DFT results

With DFT-LDA, we obtain for monoclinic Mg3SSeTe (space group Cm) a cell volume per atom of 26.8 Å³/atom.

With vdW-DF-C09, we obtain for tetragonal LaTiN2 (space group P4/mmm) a cell volume per atom of 14.2 Å³/atom.